Simulation summary

- HfNbSn (space group I4/mmm, tetragonal), (001)-oriented surface, film thickness 15.2 Å: r²SCAN+rVV10 (remark: doubtful: it includes the strain energy of another functional's geometry) specific surface energy 1.40 J/m²
- Ag2GeS2Se (space group Cmc2_1, orthorhombic), (110)-oriented surface, film thickness 6.0 Å: r²SCAN+SOC (remark: doubtful: it includes the strain energy of another functional's geometry) specific surface energy 0.31 J/m²
- Au4Cu (space group I4/mmm, tetragonal), (110)-oriented surface, film thickness 8.1 Å: HSE06 (remark: doubtful: it includes the strain energy of another functional's geometry) specific surface energy 1.04 J/m²; vs expt.: Cu0.2Au0.8 (alloy): mean surface energy 1.14 J/m² (1123 K)
- AgPd (space group P-6m2, hexagonal), (11-20)-oriented surface, film thickness 7.0 Å: PBEsol specific surface energy 1.57 J/m²
- Cl6Cs2CuMn (space group I4/mmm, tetragonal), (100)-oriented surface, film thickness 3.6 Å: PBEsol specific surface energy 0.16 J/m²
- Al3Co (space group P6_3/mmc, hexagonal), (0001)-oriented surface, film thickness 15.0 Å: BEEF-vdW specific surface energy 1.67 J/m²
- In4AlSb5 (space group I-4m2), (100) surface, 4.6 Å film: r2SCAN specific surface energy 0.40 J/m²
- AlAs2In2P (space group P-3m1, trigonal), (10-10)-oriented surface, film thickness 13.4 Å: r²SCAN+SOC (remark: doubtful: it includes the strain energy of another functional's geometry) specific surface energy 0.52 J/m²
- Al2BaPt2 (space group P4/nmm, tetragonal), (100)-oriented surface, film thickness 11.1 Å: PBEsol+SOC (remark: doubtful: it includes the strain energy of another functional's geometry) specific surface energy 0.97 J/m²
- GaAl4As2Sb3 (space group I-4m2), (100) surface, 8.4 Å film: HISS (remark: doubtful: it includes the strain energy of another functional's geometry) specific surface energy 0.70 J/m²
- Ge2Pd2Y (space group I4/mmm, tetragonal), (100)-oriented surface, film thickness 6.3 Å: r2SCAN specific surface energy 1.45 J/m²
- KNa2Sb (space group Fm-3m, cubic), (110)-oriented surface, film thickness 5.4 Å: HISS (remark: doubtful: it includes the strain energy of another functional's geometry) specific surface energy 0.30 J/m²
- LiScF4 (space group I41/a), (001) surface, 5.0 Å film: PET-MAD-S 1.6+D3(BJ) (machine-learned potential) specific surface energy 0.66 J/m²
- In3La3NiPt2 (space group P-62m, hexagonal), (10-10)-oriented surface, film thickness 19.7 Å: LDA (remark: doubtful: it includes the strain energy of another functional's geometry) specific surface energy 1.31 J/m²
- Ag2B2SSe3 (space group C2, monoclinic), (100)-oriented surface, film thickness 13.5 Å: PBEsol specific surface energy 0.53 J/m²
- Co2Rh3Ru (space group P3m1, trigonal), (11-20)-oriented surface, film thickness 7.9 Å: PBEsol specific surface energy 2.94 J/m²
- Ni8Sb (space group I4/mmm), (101) surface, 12.9 Å film: HSE12s (remark: doubtful: it includes the strain energy of another functional's geometry) specific surface energy -0.28 J/m²
- Nb3Pd2 (space group I4/mmm, tetragonal), (101)-oriented surface, film thickness 8.3 Å: HSE06 (remark: doubtful: it includes the strain energy of another functional's geometry) specific surface energy 2.38 J/m²
- CoGa2 (space group Cmcm, orthorhombic), (010)-oriented surface, film thickness 12.6 Å: PBEsol specific surface energy 1.44 J/m²
- Mg2Pd3Pt (space group Cmmm, orthorhombic), (010)-oriented surface, film thickness 12.1 Å: optPBE-vdW (remark: doubtful: it includes the strain energy of another functional's geometry) specific surface energy 1.40 J/m²
- La2Mg (space group P4/mmm, tetragonal), (110)-oriented surface, film thickness 5.3 Å: r²SCAN+SOC (remark: doubtful: it includes the strain energy of another functional's geometry) specific surface energy 0.76 J/m²
- Pd4Pt5Ru (space group P4/mmm, tetragonal), (110)-oriented surface, film thickness 7.7 Å: HSE06 (remark: doubtful: it includes the strain energy of another functional's geometry) specific surface energy 1.92 J/m²
- IrRhCoAl3 (space group P4mm), (110) surface, 4.2 Å film: r²SCAN+rVV10 specific surface energy 2.47 J/m²
- AgCuIn2Ni2 (space group P3m1, trigonal), (11-20)-oriented surface, film thickness 4.3 Å: MACE-MPA-0 (machine-learned potential) specific surface energy 0.76 J/m²
- LiScIrSb (space group F-43m), (110) surface, 11.3 Å film: HISS (remark: doubtful: it includes the strain energy of another functional's geometry) specific surface energy 1.22 J/m²
- GaN2NiTi4 (space group P-6m2, hexagonal), (11-20)-oriented surface, film thickness 5.9 Å: PET-OMat-S (machine-learned potential) specific surface energy 2.00 J/m²
- BiCuS2 (space group Fdd2, orthorhombic), (100)-oriented surface, film thickness 3.8 Å: MACE-MPA-0 (machine-learned potential) specific surface energy 0.10 J/m²
- BaCdOS (space group P6_3mc, hexagonal), (11-20)-oriented surface, film thickness 4.2 Å: HISS (remark: doubtful: it includes the strain energy of another functional's geometry) specific surface energy 0.51 J/m²
- Hg2ORb4 (space group C2/m, monoclinic), (010)-oriented surface, film thickness 10.7 Å: PBEsol specific surface energy 0.19 J/m²
- RhSc4Zr (space group C2/m, monoclinic), (110)-oriented surface, film thickness 12.6 Å: PET-OMat-S (machine-learned potential) specific surface energy 1.35 J/m²
- CrPt3 (space group P6_3/mmc, hexagonal), (0001)-oriented surface, film thickness 6.7 Å: MACE-MPA-0 (machine-learned potential) specific surface energy 1.56 J/m²
- Te (space group P3_121, trigonal), (0001)-oriented surface, film thickness 7.9 Å: PET-OMAD-S (machine-learned potential) (remark: doubtful) specific surface energy 0.56 J/m²